Relaxed structures from a DFT study of an N vacancy near the interface of Si3N4 on Si(111)

They can include metastable forms and reference structures, such as a clean host or a free molecule. Learned potentials proposed many of the starting structures, and made any amorphous part.

A periodic cell (H50N165Si344, charge -1), relaxed in HSE06:
559
Lattice="11.5491 13.3358 0 -11.5491 13.3358 0 -0.9832 0.6514 26.3475" pbc="T T T"
Si 1.62 3.377 0.518
Si -4.113 6.497 0.45
Si -0.404 6.674 0.461
Si 1.607 16.724 0.461
Si -4.125 19.826 0.483
Si -0.409 20.019 0.471
Si 3.601 6.885 0.639
Si 1.805 10.166 0.641
Si 3.614 20.251 0.559
Si -5.846 10.202 0.703
Si 5.709 10.211 0.728
Si 3.497 13.521 0.745
Si 11.23 13.647 0.726
Si -0.315 13.65 0.7
Si -6.265 16.909 0.741
Si 5.283 16.925 0.691
Si 1.791 23.512 0.65
Si -8.059 13.514 0.78
Si -2.21 10.228 0.918
Si -2.222 23.562 0.929
Si -2.203 3.382 1.004
Si -2.203 16.726 0.988
Si -4.046 13.508 1.139
Si 7.495 13.517 1.137
Si 1.629 5.668 1.225
Si -0.215 8.99 1.24
Si 1.644 19.018 1.175
Si -0.224 22.331 1.251
Si -4.059 8.846 1.382
Si 7.485 8.841 1.404
Si -7.852 9.096 1.443
Si 3.703 9.091 1.458
Si -9.973 12.387 1.498
Si -6.073 12.399 1.542
Si 1.585 12.39 1.467
Si 3.483 15.717 1.549
Si 5.447 19.088 1.517
Si -2.219 5.662 1.594
Si 5.47 12.409 1.552
Si -8.061 15.704 1.598
Si -4.272 15.798 1.616
Si 7.265 15.807 1.605
Si -2.218 18.998 1.608
Si -6.099 19.073 1.568
Si -0.223 2.404 1.725
Si -0.219 15.746 1.695
Si -2.097 12.416 1.788
Si 9.438 12.417 1.794
Si 1.665 5.68 3.693
Si -0.216 9.007 3.703
Si 1.673 19.021 3.66
Si -0.222 22.346 3.712
Si -4.093 8.976 3.784
Si 7.454 8.976 3.802
Si 3.645 9.05 3.818
Si 1.639 12.39 3.846
Si 3.643 22.386 3.805
Si -2.195 5.71 3.931
Si -9.921 12.387 3.871
Si -6.057 12.405 3.883
Si 5.489 12.411 3.892
Si -7.992 15.714 3.936
Si 3.558 15.721 3.899
Si 7.389 15.751 3.943
Si -2.192 19.046 3.942
Si -6.032 19.073 3.92
Si 5.515 19.078 3.881
Si -0.244 2.375 4.033
Si -4.152 15.749 3.952
Si -0.238 15.715 4.009
Si -2.112 12.385 4.07
Si 9.429 12.387 4.077
Si 1.699 7.903 4.538
Si 1.699 21.238 4.528
Si -2.141 7.948 4.616
Si -4.117 11.244 4.592
Si 7.427 11.245 4.604
Si -7.971 11.268 4.608
Si 3.577 11.269 4.614
Si 3.571 17.951 4.626
Si -2.143 21.284 4.63
Si -0.235 4.622 4.667
Si 3.568 4.611 4.651
Si -6.018 7.951 4.669
Si 5.531 7.952 4.689
Si -0.204 11.203 4.676
Si -6.055 14.616 4.714
Si -2.205 14.633 4.745
Si 1.676 14.587 4.733
Si 5.487 14.624 4.711
Si -4.12 17.954 4.732
Si -0.224 17.96 4.651
Si 7.421 17.958 4.712
Si -0.219 24.536 4.694
Si -9.879 14.583 4.757
Si 9.332 14.634 4.753
Si 1.695 7.908 6.932
Si 1.696 21.241 6.923
Si -0.258 4.604 7.029
Si -2.166 7.94 6.98
Si -6.03 7.953 7.022
Si 5.517 7.954 7.039
Si -7.956 11.272 6.952
Si -4.132 11.275 6.967
Si -0.226 11.265 7.019
Si 3.594 11.271 6.961
Si 7.413 11.274 6.98
Si -7.963 17.931 7.033
Si -0.251 17.938 7.017
Si 3.591 17.932 7.015
Si -2.17 21.273 6.993
Si -0.243 24.595 7.037
Si -4.106 4.613 7.055
Si -9.875 14.6 7.1
Si -6.035 14.617 7.061
Si -2.204 14.614 7.093
Si 1.682 14.603 7.081
Si 5.512 14.622 7.061
Si 9.336 14.613 7.102
Si -4.103 17.949 7.073
Si 1.695 10.139 7.727
Si -2.19 10.174 7.707
Si -2.207 23.501 7.74
Si 1.693 23.475 7.713
Si -4.107 6.84 7.787
Si -0.232 6.825 7.76
Si 3.605 6.808 7.806
Si -6.045 10.184 7.794
Si 5.503 10.183 7.812
Si -7.937 13.466 7.802
Si -0.255 13.508 7.839
Si 3.613 13.467 7.803
Si 1.66 16.841 7.847
Si 3.608 20.143 7.794
Si -4.11 20.178 7.806
Si -0.23 20.157 7.756
Si -2.191 3.494 7.87
Si 1.654 3.505 7.858
Si -11.814 13.504 7.851
Si -4.136 13.485 7.863
Si 7.406 13.484 7.874
Si -6.016 16.841 7.866
Si -2.182 16.827 7.869
Si 5.533 16.846 7.864
Si -2.196 10.178 10.03
Si 1.691 23.51 10.035
Si -4.13 6.828 10.136
Si -0.234 6.817 10.106
Si 1.692 10.173 10.052
Si -7.92 13.46 10.135
Si 3.633 13.459 10.138
Si -0.231 20.148 10.102
Si -2.222 23.496 10.07
Si -2.203 3.472 10.246
Si 1.643 3.515 10.232
Si 3.621 6.785 10.173
Si -6.05 10.187 10.158
Si 5.496 10.184 10.178
Si -11.808 13.541 10.22
Si -0.249 13.547 10.21
Si -5.983 16.837 10.248
Si -2.198 16.805 10.245
Si 1.649 16.848 10.224
Si 3.627 20.118 10.162
Si -4.138 20.165 10.156
Si -4.146 13.481 10.256
Si 7.398 13.476 10.271
Si 5.571 16.843 10.251
Si -0.253 9.075 10.719
Si -0.25 22.409 10.706
Si -7.985 9.022 10.83
Si -4.098 9.064 10.835
Si -7.94 15.693 10.839
Si 3.615 15.691 10.837
Si -2.191 5.736 10.87
Si 3.564 9.021 10.853
Si -9.855 12.387 10.878
Si -2.172 12.367 10.877
Si 1.697 12.39 10.883
Si 9.371 12.356 10.897
Si -2.192 19.069 10.865
Si -4.13 22.386 10.913
Si 1.68 5.754 11.012
Si 1.687 19.086 11.002
Si -0.278 2.435 11.122
Si -6.072 12.361 11.111
Si 5.473 12.357 11.131
Si -0.27 15.772 11.125
Si -6.007 19.05 11.102
Si 5.552 19.06 11.103
Si -4.101 15.681 11.165
Si 7.451 15.679 11.17
Si -0.285 9.084 13.007
Si -0.281 22.408 12.988
Si -7.951 15.691 13.136
Si 3.616 15.689 13.135
Si 3.48 22.384 13.143
Si -2.195 5.806 13.189
Si 3.482 9.041 13.169
Si -4.147 9.085 13.153
Si 9.382 12.331 13.219
Si -9.879 12.443 13.214
Si -2.172 12.355 13.197
Si 1.675 12.449 13.219
Si -2.196 19.134 13.18
Si -4.203 22.389 13.255
Si 1.766 5.816 13.398
Si 1.777 19.138 13.387
Si -6.147 12.329 13.547
Si -5.973 19.047 13.537
Si 5.599 19.077 13.547
Si -0.293 2.568 13.554
Si 5.397 12.316 13.574
Si -4.086 15.648 13.641
Si 7.484 15.636 13.647
Si -0.29 15.905 13.563
Si -2.184 8.045 13.884
Si -0.206 11.263 13.882
Si -2.185 21.377 13.865
Si -0.193 24.574 13.892
Si -6.108 8.099 13.997
Si 7.449 11.246 14.04
Si -4.098 11.255 14.008
Si -9.881 14.695 14.029
Si 1.681 14.701 14.037
Si 5.369 8.022 14.106
Si 1.526 8.074 14.08
Si -7.928 17.818 14.097
Si 3.651 17.822 14.081
Si 1.537 21.398 14.058
Si -0.255 5.035 14.203
Si -8.148 11.122 14.17
Si 3.384 11.112 14.194
Si -0.251 18.369 14.195
Si -3.912 4.659 14.334
Si -2.027 14.412 14.288
Si 9.557 14.387 14.304
Si -6.23 14.562 14.339
Si 5.337 14.554 14.344
Si -3.927 18 14.324
H -3.912 11.064 15.478
H 7.645 11.068 15.509
N -1.877 8.214 15.605
N -6.139 8.716 15.615
N 0.124 11.235 15.622
N -1.82 21.567 15.556
N 0.171 24.54 15.624
N -9.591 14.78 15.734
N 1.993 14.784 15.737
N -8.067 17.238 15.706
N 3.552 17.229 15.686
N -0.546 5.875 15.81
N 5.085 8.346 15.788
N 1.02 8.438 15.791
N 2.967 10.428 15.807
N -8.518 10.458 15.811
N -1.738 13.592 15.846
H -4.435 15.514 15.822
H 7.132 15.518 15.79
N -0.541 19.208 15.788
N 1.076 21.76 15.773
N 9.902 13.575 15.856
N -3.461 4.836 16.025
H -2.185 9.106 15.975
N -3.497 18.187 16.013
H -2.173 22.428 15.957
N -6.771 14.593 16.061
N 4.811 14.587 16.068
H -5.381 8.372 16.198
Si -0.422 7.613 16.315
Si 1.308 10.114 16.314
Si -8.217 15.591 16.309
Si 3.373 15.592 16.308
Si -0.393 20.958 16.302
Si 1.359 23.431 16.317
H 5.6 7.748 16.43
H -10.013 14.111 16.381
H 1.503 14.186 16.406
Si -1.838 5.022 16.63
Si -7.216 9.584 16.631
Si -0.614 12.415 16.644
Si -1.862 18.392 16.613
H -0.309 3.199 16.659
Si 4.249 9.555 16.692
H -0.38 16.536 16.695
Si -0.558 25.703 16.67
N -1.287 3.398 16.826
N -4.416 15.631 16.832
N 7.173 15.631 16.799
N -1.361 16.752 16.817
N 7.117 13.059 17.209
Si -2.799 13.395 17.205
Si 8.82 13.366 17.193
N 5.263 10.779 17.337
N -4.515 13.034 17.272
Si -4.489 17.341 17.253
Si 7.106 17.312 17.259
Si 4.038 17.75 17.277
Si -7.564 17.751 17.299
H 3.356 12.723 17.367
Si -5.615 14.507 17.376
Si 5.992 14.507 17.366
H -3.325 21.269 17.427
N -5.963 18.015 17.473
N 5.638 17.995 17.505
H 3.257 20.975 17.514
H -3.327 7.925 17.558
H -8.003 12.416 17.586
N -6.297 10.577 17.691
N -1.891 11.95 17.678
N -10.877 13.038 17.735
N 0.589 13.109 17.711
H 2 18.773 17.678
N -1.87 25.23 17.666
H 1.998 5.541 17.793
N 3.7 21.846 17.791
H 3.36 7.771 17.938
Si 6.681 11.52 17.935
N -8.301 16.208 17.895
N 3.281 16.227 17.884
N 0.985 10.44 18.009
N 2.941 18.877 18.037
N -0.66 21.516 17.993
N 1.036 23.733 18.014
N 2.949 5.543 18.139
N -1.968 5.828 18.148
N -0.667 8.156 18.054
N 3.572 8.757 18.083
Si -4.91 11.52 18.054
N -1.965 19.214 18.105
H -11.235 13.866 18.203
H 0.192 13.903 18.206
Si -1.91 2.726 18.267
N 3.165 12.356 18.293
Si -2.009 16.134 18.275
Si -2.24 7.455 18.409
N -2.21 14.442 18.425
N 9.42 14.383 18.432
Si -2.274 20.852 18.358
N -3.664 10.375 18.546
N -8.3 12.153 18.519
N -3.37 3.635 18.635
N 7.815 10.347 18.569
Si 1.547 11.998 18.647
Si -9.966 11.922 18.712
N -3.459 17.07 18.654
Si 4.454 11.36 18.814
H -1.505 5.366 18.921
H -1.487 18.777 18.881
Si 0.166 9.327 19.042
N -6.438 14.741 19.002
N 5.177 14.819 19.011
Si 0.106 22.677 19.023
H 0.175 3.517 19.108
H 0.054 16.964 19.101
Si -2.319 24.52 19.138
Si -7.068 11.155 19.192
Si -2.268 11.23 19.15
Si -7.086 8.383 19.305
N 5.884 12.156 19.315
N -0.594 2.929 19.393
N -5.391 8.123 19.383
Si 3.796 15.906 19.442
N -0.676 16.327 19.384
N -5.631 12.062 19.507
H -4.242 14.401 19.547
H 7.368 14.429 19.515
Si -7.821 15.822 19.452
N 5.857 8.403 19.603
Si 4.287 9.215 19.621
Si -4.173 9.26 19.684
Si 3.09 18.918 19.747
Si -4.188 22.509 19.747
Si 3.107 5.457 19.846
N -2.98 21.278 19.839
Si -2.865 14.036 19.944
Si 8.716 13.996 19.94
H 1.66 15.112 19.896
N -3.044 7.785 20.005
N -1.139 10.163 20.01
H -9.912 14.859 19.967
N -1.144 23.536 20.001
Si 5.641 13.606 20.134
N 3.727 20.464 20.148
Si -3.751 4.181 20.174
Si -5.953 13.588 20.171
Si -3.859 17.718 20.172
N -4.927 5.424 20.299
N 1.327 8.973 20.33
N -7.396 9.811 20.272
N 8.601 12.322 20.318
N -2.925 12.353 20.319
N -7.53 17.348 20.334
N 4.081 17.507 20.268
N 1.209 22.333 20.342
N 3.939 6.83 20.441
N -10.015 11.957 20.446
N 1.582 11.963 20.382
N -5.157 18.854 20.351
Si -4.693 7.022 20.48
N -9.133 15.234 20.497
N 2.465 15.322 20.478
N 1.543 19.446 20.539
N 1.59 6.141 20.559
Si -5.882 20.358 20.584
H -2.558 21.121 20.744
H -2.442 7.886 20.827
Si 2.22 21.025 20.829
N -2.262 4.523 20.937
Si 2.411 7.659 20.897
N -2.33 17.946 20.926
Si -1.151 3.179 20.967
Si -1.241 16.576 20.957
N -2.386 15.195 21.141
N 9.204 15.167 21.14
N -4.303 9.94 21.222
N 4.441 12.976 21.238
N -4.758 16.639 21.221
N 6.786 16.579 21.232
Si 5.52 17.754 21.221
N 7.234 9.933 21.276
Si 1.412 10.475 21.31
N -7.163 12.952 21.271
Si -6.097 17.691 21.27
Si 1.374 23.809 21.366
N 6.628 13.993 21.541
Si -8.764 12.495 21.623
Si 2.852 12.482 21.563
N -4.997 14.051 21.57
Si 7.791 11.529 21.735
Si -3.768 11.554 21.708
N 0.274 17.274 21.748
N 0.316 3.938 21.759
Si -1.291 10.108 21.784
Si -1.318 23.416 21.773
Si 0.647 5.599 21.87
Si 0.649 18.921 21.894
Si -7.763 9.641 22.037
Si 7.647 15.308 21.961
Si -3.94 15.355 21.955
Si 3.751 9.485 22.141
N -4.993 7.363 22.153
N 2.818 10.878 22.217
Si -9.459 15.26 22.219
Si 2.106 15.262 22.184
N -5.326 20.704 22.238
N -8.794 10.921 22.337
N 2.744 21.589 22.382
Si -2.105 5.04 22.524
N -0.858 6.244 22.483
N 2.699 8.159 22.526
Si -4.913 8.987 22.548
N 0.216 10.402 22.493
Si 5.547 13.147 22.546
Si -2.154 18.427 22.52
N -0.839 19.555 22.543
N 0.17 23.74 22.518
N -2.378 11.188 22.591
Si -6.042 13.153 22.567
Si -4.966 22.31 22.576
N -2.372 24.509 22.615
N 2.465 13.638 22.735
N -1.919 8.722 22.765
N -9.126 13.645 22.789
N -1.927 22.033 22.773
N -6.386 18.253 22.926
N 5.198 18.323 22.868
N -4.979 11.915 22.99
N 6.595 11.923 23.026
N -6.438 9.567 23.058
N 5.084 9.625 23.118
H 2.604 18.824 23.073
H 2.491 5.352 23.227
N -10.919 15.303 23.196
N 0.628 15.268 23.156
N 3.357 16.009 23.229
N -3.486 5.498 23.322
N 1.58 5.79 23.344
N -8.206 15.994 23.267
N -3.521 18.928 23.319
N 1.685 19.215 23.27
N -1.557 3.663 23.445
Si -5.08 6.11 23.386
Si 0.074 16.861 23.443
N -1.625 16.981 23.39
Si -5.159 19.45 23.415
Si 0.147 3.584 23.494
Si -1.086 7.476 23.653
N -3.749 15.268 23.66
N 7.845 15.259 23.661
Si -1.066 20.818 23.666
Si -2.612 9.955 23.787
Si 1.975 20.869 23.771
Si -2.624 23.258 23.791
Si 1.904 7.441 23.87
N -6.577 13.885 24.025
N 5 13.912 23.987
Si -8.247 14.384 24.044
Si 3.33 14.394 23.999
Si -7.162 17.145 24.05
Si 4.407 17.175 23.99
N -4.229 9.562 24.075
Si -5.574 10.677 24.056
Si 5.99 10.697 24.092
N -4.244 22.875 24.099
N 0.394 8.184 24.184
Si 0.221 9.927 24.165
N 0.433 21.534 24.155
Si 0.198 23.27 24.178
Si 6.387 14.87 24.546
Si -2.394 2.688 24.589
Si -5.182 14.85 24.564
Si -2.432 16.031 24.574
N -1.34 10.204 24.897
Si -10.946 15.072 24.902
Si 0.61 15.064 24.866
N -5.963 16.279 24.939
N 5.621 16.321 24.869
N -1.363 23.499 24.925
Si -3.193 5.689 25.003
H 3.85 7.856 25.006
H -9.516 11.187 24.963
H 2.076 11.157 24.969
Si -3.216 19.063 25.002
H 3.909 21.283 24.962
N -1.871 6.861 25.131
N 0.63 16.834 25.125
N -1.878 20.221 25.145
N 0.656 3.495 25.188
N -4.81 6.447 25.151
N 2.918 7.538 25.246
H -6.578 12.26 25.214
H 6.3 17 25.208
N -4.843 19.773 25.193
N 2.968 20.969 25.168
N 1.179 10.794 25.258
H -1.362 11.141 25.279
H 5.002 12.293 25.259
N -1.186 14.82 25.328
H -5.283 16.963 25.266
H 3.361 18.877 25.308
N 1.142 24.159 25.268
H -1.395 24.438 25.303
N -1.178 1.483 25.355
N -6.453 11.26 25.375
N 5.121 11.293 25.415
N -9.386 14.324 25.395
N 2.18 14.33 25.354
N -7.687 17.987 25.437
N 3.879 18.009 25.38
H -8.168 18.876 25.366
N -3.009 4.033 25.608
H -3.855 13.312 25.604
H 7.674 13.323 25.6
N -3.019 17.391 25.588
H -3.385 11.27 25.83
H 8.149 11.265 25.842
N -4.452 14.087 25.858
N 7.087 14.105 25.857
